## hexagonal gallium nitride, Sc replacing Ga next to a N interstitial (Sc_Ga–N_i), charge -1
r²SCAN results
net atomic charge from Bader analysis for one N atom 1.0 Å from the center of the defect: -1.13 e
net atomic charge from Bader analysis for one N atom 1.5 Å from the center of the defect: -1.14 e
net atomic charge from Bader analysis for one N atom 2.3 Å from the center of the defect: -1.67 e
net atomic charge from Bader analysis for one Ga atom 2.4 Å from the center of the defect: 1.67 e
net atomic charge from Bader analysis for one N atom 2.5 Å from the center of the defect: -1.67 e
net atomic charge from Bader analysis for one Ga atom 2.6 Å from the center of the defect: 1.60 e

## β-Si3N4(0001) surface with 6.0 NH2 and 6.0 NH groups per nm², N atom (in a molecule with no bond to the surface; bonded to 2 C and Mo; accepting an H bond from N; one of 2 alike) of intact adsorbed Mo(NtBu)2(NMe2)2, coverage 0.67 per nm²
r²SCAN on r²SCAN+rVV10 geometries results
ground-state Bader charge of N: -1.22 e
Bader charge on core-ionised N, counting the hole's positive charge: -1.17 e
gain in QTAIM electron population of the adsorbate due to the core hole (exaggerates the charge transfer): 0.06

## bare Ru(0001), N atom (bonded to 2 C and Zr) of intact adsorbed ZrCp(NMe2)3, coverage 0.99 per nm²
r²SCAN on r²SCAN+rVV10 geometries results
remark: partly dissociated, with a bond stretched by over 18%; the hole is probably overscreened in this small cell; a charge-transfer final state, so the main line may lie higher
Bader charge on core-ionised N, counting the hole's positive charge: -1.20 e
gain in QTAIM electron population of the adsorbate due to the core hole (exaggerates the charge transfer): 0.82

## W(110), with half a layer of O in threefold hollows (2×1), N atom (in C6H18HfN3; bonded to 2 C and Hf; one of 2 alike) of the adsorbed product of the step Hf(NMe2)4 → Hf(NMe2)3* + NMe2*, coverage 0.88 per nm²
r²SCAN on r²SCAN+rVV10 geometries results
remark: the product may have lower forms
ground-state Bader charge of N: -1.30 e
range of initial-state N 1s core-level shifts among like atoms (max − min): 0.08 eV

## fluorinated m-HfO2(-111) slab with 18.3 F atoms per nm² of surface, N atom (bonded to 2 C and Sn, and to Hf of the surface; one of 2 alike) of intact adsorbed Sn(NMe2)4, coverage 0.76 per nm²
r²SCAN on r²SCAN+rVV10 geometries results
remark: the surface is metastable, as it has a lower form; a bond of the surface opens
ground-state Bader charge of N: -1.25 e
Bader charge on core-ionised N, counting the hole's positive charge: -1.19 e
gain in QTAIM electron population of the adsorbate due to the core hole (exaggerates the charge transfer): 0.14
range of initial-state N 1s core-level shifts among like atoms (max − min): 0.06 eV

## unpassivated silicon (100) in the p(2×2) tilted-dimer structure, N atom (bonded to 2 C and Zr, and to Si of the surface; one of 2 alike) of intact adsorbed Zr(NEtMe)4, coverage 0.42 per nm²
r²SCAN on r²SCAN+rVV10 geometries results
remark: partly dissociated, with a bond stretched by over 18%
ground-state Bader charge of N: -1.49 e
Bader charge on core-ionised N, counting the hole's positive charge: -1.32 e
gain in QTAIM electron population of the adsorbate due to the core hole (exaggerates the charge transfer): 0.25

## MIM structure with a monoclinic ZrO2(010) dielectric, TiN(001) electrodes and 5.5 × 10¹⁴ cm⁻² of excess O, added N atom (bonded to 1 N at 1.36 Å, 2 Ti at 2.00 to 2.03 Å and 1 Zr at 2.35 Å; 0.7 Å outside the electrode's outer plane) at N on O's site (0.7 Å outside the electrode's outer plane) in a stack
r²SCAN results
remark: one small model of the interface; includes a wider rearrangement of the stack; atoms move off their sites
ground-state Bader charge of N: -0.96 e

## bare Cu(111), N atom (bonded to 2 C and Mo, and to Cu of the surface; one of 2 alike) of intact adsorbed Mo(NtBu)2(NMe2)2, coverage 0.67 per nm²
r²SCAN on r²SCAN+rVV10 geometries results
ground-state Bader charge of N: -1.18 e
Bader charge on core-ionised N, counting the hole's positive charge: -1.17 e
gain in QTAIM electron population of the adsorbate due to the core hole (exaggerates the charge transfer): 0.66